{"compound": "La5Sb3", "space_group": "P63/mcm", "system": "(10-10) surface", "method": "DFT-r2SCAN", "surface energy σ [J m-2]": 0.79}
{"compound": "Sc5Se4", "space_group": "I4/m", "method": "DFT-r2SCAN", "theoretical bandgap energy [eV]": 0.00}
{"compound": "Ga2SnO4", "space_group": "Ama2", "method": "derived from the study of a defect (r2SCAN, against HSE06's band edges), and from the study of self-trapping (r2SCAN, with the carrier's self-interaction removed)", "hole-to-proton replacement energy [eV]": -0.07}
{"compound": "Cu2CdSiO4", "space_group": "I-4", "system": "(100) surface", "method": "DFT-r2SCAN", "remark": "perhaps lowered by a distortion", "surface energy σ [J m-2]": 0.20}
{"compound": "(331)-oriented Ti2MoIn surface", "space_group": "Fm-3m", "method": "DFT-r2SCAN", "WF [eV]": 4.24}
{"compound": "Th2MgGe2", "space_group": "P4/mbm", "method": "DFT-r2SCAN", "mass per unit volume [g/cc]": 8.64, "energy relative to the most stable decomposition products [meV per atom]": 76, "cohesive energy Ec [eV atom⁻¹]": 4.94, "DOS at the Fermi level [per eV per atom]": 0.68}
{"compound": "(010)-oriented Cu2GeTeS2 surface", "space_group": "Imm2", "method": "DFT-r2SCAN", "remark": "on (010), next to Ge and S", "r2SCAN activation energy for dissociation of adsorbed H2 [eV]": 2.17, "energy barrier for dissociating gaseous H2 on the surface (r²SCAN) [eV]": 2.081, "r2SCAN TS energy for H2 dissociation relative to the gas-phase molecule and clean surface [eV]": 2.08}
{"compound": "CdZnGe2P4", "space_group": "I-4", "method": "DFT-HSE06", "theoretical min. direct gap [eV]": 1.90, "theoretical band gap including spin-orbit coupling [eV]": 1.83}